Calculations on hexagonal TaMoC2 (P-6m2, hexagonal) (1 + 1 superlattice) with PBEsol+DMFT yield a maximum dynamically screened moment of a d shell in the paramagnetic state of 0.071 μ_B, a largest instantaneous d-electron local moment of 1.706 μ_B and a mass enhancement m*/m of 1.024.